DFT results

Crystal & Space group & Functional & Result \\
\hline
Y$_{4}$CoAu$_{3}$Pb$_{4}$ & P$\bar{4}$3m, #215 & r2SCAN & theoretical energy band gap 0.0 eV \\
Mn$_{8}$Pt$_{7}$Si & I4/mmm, #139 & r2SCAN & elastic shear modulus 77 GPa; Young's modulus E 200 GPa \\